DFT results

hydroxylated α-cristobalite SiO2(101) (single silanols, 4.9 OH/nm²), band of the Si-O stretch of OH bonded to Si (mixed with the motion of the slab's own bonds; the lower in wavenumber of 2 such; one mode per cell) at the reacting site after the step O-SiMe3* + HfCl4 → O-HfCl3* + SiMe3Cl (earlier: SiMe3(NMe2) binds at O-H and loses NMe2 as HNMe2), cell area 1.6 nm²; r²SCAN+rVV10 (remark: the product may have lower forms); mean length of the stretching bonds 1.634 Å; Cartesian force constant between the bond's two atoms (along the bond) 25.3 eV/Å²; share of the named motion in the band 72 %